Simulation summary

Q: What does PET-OMat-S (machine-learned potential) give for a neutral vacant Se site (7-fold site) in K6MnSe4 in #186 (supercell size: 44 atoms, reference: pure elements)?
A: The defect formation energy is 3.8 eV.

Q: What does DFT (PBEsol) give for a neutral In vacancy in rock-salt InN in Fm-3m (32-atom cell, In-rich)?
A: The defect formation energy is 3.9 eV.

Task: estimate the PET-OMat-S (machine-learned potential) result for a neutral Mg-on-Si antisite (site 2 of 2) in Mg4SnSi3N8 in #5 (supercell size: 32 atoms, reference: pure elements).
Answer: defect formation energy 4.9 eV

Q: What does PET-OMat-S (machine-learned potential) give for a neutral Ge-on-Si antisite in SiGe in #15 (Si-rich limit, 64-atom supercell)?
A: The defect formation energy is 0.0 eV.

Task: estimate the DFT-LDA result for a neutral Si-on-C antisite in Si2CGe in #186 (supercell size: 32 atoms, reference: pure elements).
Answer: defect formation energy -0.3 eV

Q: What does MACE-MPA-0 (machine-learned potential) give for a neutral H vacancy in NaH in Fm-3m (32-atom cell, H-rich)?
A: The defect formation energy is 0.9 eV.

Q: What does PBE+D3(BJ) give for a neutral vacant S site in VS2 (vanadium disulfide) in #194 (S-rich limit, 24-atom supercell)?
A: The defect formation energy is 2.0 eV.

Task: estimate the rev-vdW-DF2 result for a neutral N vacancy (next to 6 Mo) in WMo3N4 in P-6m2 (32-atom cell, from the pure elements) (remark: doubtful: it includes the strain energy of another functional's geometry).
Answer: defect formation energy 1.8 eV